DFT results

- CsVS3 (P-1), (100) surface, 10.3 Å film: HSE06 (remark: doubtful: this k-mesh is coarse for a metal) electron affinity 4.39 eV
- PbO₂(001) slab (C2/m), 8.4 Å thin film: r2SCAN electron affinity 7.26 eV
- GeP (R-3m), sheet, 1 layer: HISS electron affinity 4.18 eV
- Ge2SSe (Pmc21), sheet, 2 layers: SCAN (remark: doubtful) electron affinity 3.59 eV
- CsSnS₃, thin (110)-oriented layer, ~7 Å thick, outermost S replaced by Te: HISS electron affinity 2.96 eV
- BaPb₄Se₅(010) slab (Immm), 12.4 Å thin film: r2SCAN electron affinity 2.88 eV
- ordered GaTe₀.₅Se₀.₅ (P6₃mc), isolated sheet, layer count 1: HSE06+D3 (remark: doubtful) electron affinity 3.86 eV
- KScSeTe (R3m), (11-20) surface, 4.1 Å film: HLE17 electron affinity 3.82 eV
- KNO2 (P21/c), (001) surface, 6.7 Å film: r2SCAN electron affinity 2.42 eV
- KCaAs(100) slab (P4/nmm), 5.1 Å thin film: HSE06 electron affinity 1.61 eV
- CaZnSn (F-43m), (110) surface, 7.0 Å film: r²SCAN+D3(BJ)-ATM electron affinity 3.77 eV
- RuAsSe(100) slab (P2₁/c), 11.2 Å thin film: revTPSS electron affinity 4.73 eV
- In₄GaAs₂Sb₃(100) slab (I4̄m2), 8.9 Å thin film: AM05 electron affinity 3.86 eV
- CaIrO3 (R-3), (0001) surface, 9.7 Å film: PBEsol electron affinity 4.87 eV
- Ga₄AlP₄As(100) slab (I4̄m2), 7.8 Å thin film: HSE06 electron affinity 3.94 eV
- PbZnSeTe (P3m1), isolated sheet, layer count 1: r²SCAN+D3(BJ) (remark: doubtful) electron affinity 4.23 eV